Computed values

| crystal | symmetry | system | method | formation energy [eV atom⁻¹] |
|---|---|---|---|---|
| Ga4Pt4YLa | P4/nmm, tetragonal | 2 + 2 superlattice | r2SCAN | -1.1 |
| Al2MnGe | P63/mmc, hexagonal | - | r2SCAN | 0.0 |
| ordered RbIn0.5Ga0.5AsH | P3m1, trigonal | 1 + 1 superlattice | PBEsol | -0.3 |
| GaNiIrLi | F-43m, cubic | - | r2SCAN | -0.4 |
| CaPb2Se3 | Immm | - | HSE06 | -1.1 |
| InTlHf2Sc4 | P4/mmm, tetragonal | 2 + 2 superlattice | PET-OMat-S (machine-learned potential) | -0.2 |
| Co3PtZr2Si4 | P-4m2, tetragonal | - | HSE06 | -0.8 |
| Ni2YSiGe | P4/nmm, tetragonal | 1 + 1 superlattice | PBEsol | -0.9 |